Simulation summary

compound & symmetry & case & method & remark & result & experiment \\
\hline
TiAu$_5$ & Cmmm & at 5 GPa & HSEsol & - & magnetic moment per atom 0.19 μ_B/atom & - \\
PtRhAl$_2$ & Fm$\bar{3}$m & - & DFT-r2SCAN & - & ρ 10.59 g/cm3; ⟨d$_{NN}$⟩ 2.617 Å; cell parameter a 6.043 Å; mean bond length between the Rh site and its 8 nearest neighbours 2.617 Å & - \\
Zr$_3$SSe$_5$ & P3m1 & at 2 GPa & r2SCAN+D3(BJ) & - & theoretical band-gap energy 0.42 eV & - \\
TiVI6 & P-31m & - & PBEsol+SOC & not the ground state & mean density of states in a window of roughly ±0.2 eV centred on E$_F$ 0.640 states/eV per atom; largest on-site spin moment 2.187 Bohr magnetons; largest single-atom μ$_{orb}$ (magnitude) 0.025 Bohr magnetons & - \\
SrPdP & P$\bar{6}$m2 & - & DFT-r2SCAN & - & minimum optical phonon frequency ω$_{min}$ at the Γ point (imaginary modes negative) 113.9 cm^-1 & - \\
Ti$_2$Ta$_4$CN$_5$ & P3m1 & - & DFT-r2SCAN & - & magnetic moment per atom 0.14 μ_B/atom & - \\
Cs$_2$CaI$_3$Cl & Immm & - & r2SCAN+D4 & - & cell volume per atom 45.8 Å3/atom & - \\
ordered Bi$_2$S$_{0.5}$Se$_{1.5}$Te & R3m & - & DFT (LDA) & - & hole effective mass (harmonic mean over directions) 0.512 m₀ & - \\
LaCo$_2$Al & R$\bar{3}$m & constrained to the LaPd$_2$Al lattice & DFT-PBEsol & - & theoretical band-gap energy 0.00 eV & - \\
HfTiZn2 & P4/mmm & - & DFT-PBEsol & - & theoretical band-gap energy 0.00 eV & - \\
ordered Zn$_{0.5}$Cd$_{0.5}$S$_{0.25}$Te$_{0.75}$ & C2 & - & DFT-HSE06 & - & theoretical band-gap energy 1.74 eV & - \\
Ag$_2$SnTe$_3$ & Imm2 & - & PET-OMat-S (machine-learned potential) & without LO-TO splitting & maximum zone-center phonon frequency (no LO-TO splitting) 174 cm^-1 & - \\
ordered In$_{0.5}$Al$_{0.5}$Sb$_{0.25}$As$_{0.75}$ & Cm & - & DFT-r2SCAN & - & minimum optical phonon frequency ω$_{min}$ at the Γ point (imaginary modes negative) 46.93 cm^-1 & - \\
Zr$_2$Nb$_2$CN$_3$ & Cmmm & - & PET-OMat-S (machine-learned potential) & - & bulk modulus B$_0$ 251 GPa & - \\
NbMo$_4$ & R$\bar{3}$m & - & DFT-HSE06 & - & second-order elastic constant C$_{33}$ 404.5 GPa; second-order elastic constant C$_{44}$ 147.0 GPa; isotropic Poisson ratio (VRH) 0.300; longitudinal wave velocity of the polycrystalline aggregate 6.583 km/s; shear sound speed (polycrystalline) 3.515 km/s; elastic-constant Debye temperature T$_D$ 465.9 K & Nb0.2Mo0.8 (alloy, bcc, Im-3m): Debye temperature = 461 K (calorimetric) \\
La$_3$Ga$_2$ & I4/mmm & biaxially strained by +3% in the (001) plane & DFT-r2SCAN & - & mean density of states in a window of roughly ±0.2 eV centred on E$_F$ 1.231 states/eV per atom; average of the two in-plane principal stresses (tension taken as positive) 1.021 GPa & - \\